Simulation summary

Crystal	Space group	Case	measured	Functional	Remark	Result
FePtNi2	P2/m	-	-	WC	-	D(E) averaged from about 0.4 eV below to about 0.4 eV above E_F 0.936 states/eV per atom; near-E_F spin polarization -48.53 %; maximum spin magnetic moment on a single atom 2.959 Bohr magnetons
Sr2HfSnO6	P4/m, No. 83	-	-	PW91	-	average electron effective mass 0.45 m_e
CaPbZrTiO6	Pm	+3% biaxial strain in the (010) plane, other dimensions held	-	DFT-PBEsol	doubtful	directional harmonic mean hole mass ⟨1/m_h*⟩⁻¹ 1.627 m_e
paratellurite (TeO2)	-	-	C44 26.7 GPa (paratellurite)	DFT-PBEsol	-	stiffness matrix element C44 31.35 GPa
PbGeSTe	R3m, No. 160	-	-	revTPSS	-	ΔH_f -0.29 eV/atom
MgPbZnS3	Imm2, No. 44	-	-	DFT-PBE	-	directional harmonic mean hole mass ⟨1/m_h*⟩⁻¹ 0.333 m_e
MoFe	Cmme, No. 67	+2% uniaxial strain along [100]	-	DFT-PBEsol	-	longest center-to-vertex distance in the Mo coordination polyhedron 3.165 Å; average lateral strain -0.744 %
ZnGa2S2Se2	Cmm2	-	-	DFT (LDA)	-	ΔH_f -0.71 eV/atom
TaTiO4	Cmmm	-	-	DFT-r2SCAN	-	ΔH_f -3.15 eV/atom
α-quartz SiO2	P3221	+3% uniaxial strain along [0001]	unstrained SiO2 (quartz, P3121): band gap 9.0 eV (approximate)	PBE0@PBE	-	calculated energy band gap 8.19 eV
monoclinic Li2TiO3	-	-1% biaxial strain in the (100) plane	-	DFT-PBE	-	calculated energy band gap 3.06 eV
MnP-type PtSi	-	-	a = 5.93 Å (oP8, on the paper's own axes), density 12.394 g/cm³ (MnP type, X-ray density)	DFT-PBEsol	-	cell length a 5.573 Å; unit-cell edge length b 3.610 Å; lattice constant c 5.923 Å; volumetric mass density 12.44 g cm⁻³; mean nearest-neighbour distance 2.422 Å; d_min(Pt–any atom) 2.422 Å